{"formula": "ordered Ga0.5Al0.5N", "sg": "P3m1", "case": "Si incorporated on the Ga sublattice (Si_Ga), optimal growth conditions for forming the defect", "xc": "r2SCAN with HSE06 band edges", "E_form at the VBM (q = +1) [eV]": -2.54, "E_form at the VBM (q = 0) [eV]": 1.63}
{"formula": "trigonal Mg3Bi2", "case": "Li interstitial (Li_i), optimal growth conditions for forming the defect", "xc": "r2SCAN+rVV10 with HSE06 band edges", "E_form at the VBM (q = +1) [eV]": 0.30, "E_form at the VBM (q = 0) [eV]": 0.54}